bare Pnma-NiSi(010) (shortest cell edge along b), C atom (bonded to H, N and C) of intact adsorbed pyridine, coverage 0.89 per nm² / PBEsol ΔSCF on r2SCAN+rVV10 geometries (remark: not checked against measurements; the thin slab distorts; the surface is metastable, as it has a lower form) / core-level C 1s binding-energy shift (relative to C bonded to H, N and C in gaseous pyridine, after adding the adsorbate-free surface's work function) -1.59 eV
dried amorphous SiO2, with strained, exposed Si and 1.4 free OH per nm², reaction SiHCl3 → SiCl3* + H*, 1.45 nm² cell / r2SCAN+rVV10 (remark: one patch of a glass that a learned potential made; the slab has a lower form) / transition-state Bader charge of the reacting O atom -1.66 e / transition-state Bader charge of the reacting H atom -0.73 e
Y-substituted wurtzite AlN (8.33% cation-site substitution), (0001) film at +3% biaxial strain, one quasi-random Al44Y4N48 cell / r2SCAN+rVV10 (remark: not checked against measurements) / lattice parameter a 3.261 Å / lattice parameter c 4.908 Å
bare RuAl(110), surface Al atom (bonded to 6 Ru and 4 Al, and to Cl of the adsorbate; level with the adsorbate-free surface's top heavy atom) beside reacted TiCl4 (split into Cl3Ti (on Al and Ru) and Cl (on Al and Ru)), coverage 1.00 per nm² / PBEsol ΔSCF on r2SCAN+rVV10 geometries (remark: its lab check passed, but had no case like this; its calibration, in a metal, may not carry over; other products may be lower) / Al 2p3/2 core-level binding energy relative to EF (calibrated against one experimental peak) 72.44 eV
rhombohedral InGaZnO4 (R3m) with Ti substituting for 25% of the Ga (3.1×10²¹ dopants per cm³), crystal with Ga and Zn in separate layers, periodic array of neutral dopants, at the undoped r2SCAN lattice, no spin-orbit coupling / TASK on r2SCAN geometries (remark: the same calculation in HSE06 missed its lab check; dopant states pin the Fermi level, so the carrier count is an estimate) / calculated change in the gap between the host-like VBM and CBM on doping 0.261 eV
NiAl(110) (clean surface), O atom (bonded to C and Ti, and to Al of the surface; one of 3 alike) of intact adsorbed Ti(OMe)4, coverage 1.08 per nm² / PBEsol ΔSCF on r2SCAN+rVV10 geometries (remark: its lab check passed, but had no case like this) / O 1s core-level binding energy relative to EF (calibrated against one experimental peak) 531.92 eV
reaction Ru(PhEt)* + O* → Ru(cyclo[C(CH2CH2)CHCHCHCHCH])* + OH* on Ru(10-15), PhEt: ethylbenzene / r2SCAN+rVV10//rev-vdW-DF2 (remark: the same calculation in rev-vdW-DF2 missed its lab check) / ΔE‡ from the separately adsorbed reactants 1.93 eV
CH2CCHC(CH2)OH adsorbed on the Mo(111) surface / detailed balance with unit sticking on RPBE//rev-vdW-DF2 (remark: the same calculation in rev-vdW-DF2 missed its lab check on binding energies) / log10(k_des/s⁻¹) at 200 °C -4.2 / log10(k_des/s⁻¹) at 300 °C -0.1 / log10(k_des/s⁻¹) at 400 °C 2.9
RhZn (Pm-3m), averaged over orientations, single crystal with fully diffuse surfaces / r2SCAN+SOC + a Boltzmann size-effect model (remark: not checked against measurements; its bulk resistivity comes from a calculation that missed its lab check) / line resistivity at 295 K (5 nm CD, aspect ratio 1) 19.3 μΩ cm / line resistivity at 295 K (10 nm CD, aspect ratio 1) 12.2 μΩ cm / line resistivity at 295 K (20 nm CD, aspect ratio 1) 8.54 μΩ cm / line resistivity at 295 K (50 nm CD, aspect ratio 1) 6.36 μΩ cm
In2O3 in the amorphous phase, H atom (neighbours In at 2.00 Å (which has 5 O), In at 2.03 Å (4 O); nearest O at 2.47 and 2.49 Å) at interstitial H (charge -1; as H on metal; nearest metals In at 2.0 Å, In at 2.0 Å, In at 2.6 Å, In at 2.8 Å and In at 3.4 Å) / r2SCAN (remark: such values missed their lab check, which had only other elements; a learned potential made the glass; usually not the lowest form at this charge) / nuclear quadrupole coupling constant C_Q of ²H 0.043 MHz / EFG asymmetry parameter η 0.14
amorphous Si3N4 with 4.3 NH2 and 4.3 NH per 100 Å² of surface, methoxytrimethylsilane adsorbed, 1.16 nm² cell, gas at 10 Pa / transition-state theory on rev-vdW-DF2//r2SCAN+rVV10 (remark: not checked against measurements; one patch of a glass that a learned potential made; the slab has a lower form) / log10 of the fractional coverage of physisorbed or chemisorbed intact molecules in equilibrium with the gas at 250 °C, not counting reactions -8.0
molybdenum disilicide (I4/mmm), suspended (110)-oriented film, 0.68 nm in thickness,, 3 atomic layers, with 5.6 N atoms/nm² adsorbed in an ordered layer on the top face / PBEsol on rescaled r2SCAN geometries / DOS at EF per conductor atom 0.352 states/(eV atom)